## Tl2Mo9S11 (space group R-3)
r²SCAN results
magnetization: 0.031 T
spin polarization ratio at the Fermi level: -25 %

## NaEu2AlP3 (space group C2/m)
r²SCAN results
magnetization: 1.02 T
spin polarization ratio at the Fermi level: 88 %